Formula & Space group & Case & Theory & Remark & Result \\
\hline
In2AsSb & P1 & neutral arsenic monovacancy (site 2 of 2), cell size N_atoms = 32 & HSE & - & theoretical energy gap between occupied and unoccupied states 0.000 eV \\
MgZn7O8 & R3m & cobalt on the zinc site (site 4 of 7), site fraction 1/21 & HSE & - & theoretical energy gap between occupied and unoccupied states 2.090 eV; total spin moment per cell 3 μB; largest atomic spin magnetic moment 2.659 μB \\
Cs2RhF4Cl2 & I4/mmm & - & HSE & - & theoretical energy gap between occupied and unoccupied states 2.015 eV; largest atomic spin magnetic moment 0.706 μB \\
Sc2InAlN4 & P4mm & titanium on the scandium site (site 2 of 2), site fraction 1/8 & GGA-PBEsol & - & theoretical energy gap between occupied and unoccupied states 0.000 eV \\
Cd4S3Te & P-4m2 & Sb substituting for S (site 2 of 2), 1 in 12 & optB86b-vdW & - & theoretical energy gap between occupied and unoccupied states 0.000 eV \\
GaS & R-3m & silicon on the sulfur site, site fraction 1/14 & HSE & - & theoretical energy gap between occupied and unoccupied states 0.953 eV \\
Pb7S4Se3 & C2/m & arsenic on the selenium site (site 2 of 2), site fraction 1/9 & HSE & - & theoretical energy gap between occupied and unoccupied states 0.000 eV \\
In2GaPSb2 & I-4m2 & neutral gallium on the antimony site, cell size N_atoms = 30 & optB88-vdW & - & theoretical energy gap between occupied and unoccupied states 0.000 eV \\
TiSn3S8 & R-3m & neutral sulfur monovacancy (next to 2 Sn and 1 Ti), cell size N_atoms = 24 & optB88-vdW & - & theoretical energy gap between occupied and unoccupied states 0.107 eV \\
Cs2LaLuS4 & P-3m1 & strontium on the lanthanum site, site fraction 1/4 & DD-r2SCANH & - & theoretical energy gap between occupied and unoccupied states 0.000 eV \\
InGa3As3Sb & Pm & - & HSE & - & theoretical energy gap between occupied and unoccupied states 0.173 eV \\
CuPtF6 & P-1 & - & HSE & - & theoretical energy gap between occupied and unoccupied states 3.574 eV; largest atomic spin magnetic moment 0.854 μB \\
cinnabar CdTe & P3121 & Ni substituting for Cd, 8.33% Ni & GGA-PBEsol & doubtful: the moment doesn't fit the electron count, so bands are partly filled on this k-mesh & theoretical energy gap between occupied and unoccupied states 0.000 eV \\
TaFe2Al & P4/mmm & - & HSE & - & theoretical energy gap between occupied and unoccupied states 0.000 eV \\
Cd3STe2 & P3m1 & Ag substituting for Cd (next to 1 S and 3 Te), 8.33% Ag & GGA-PBEsol & doubtful: the moment doesn't fit the electron count, so bands are partly filled on this k-mesh & theoretical energy gap between occupied and unoccupied states 0.000 eV \\
In4AlPSb4 & Cm & tin on the indium site (site 2 of 4), site fraction 1/12 & LDA & - & theoretical energy gap between occupied and unoccupied states 0.000 eV \\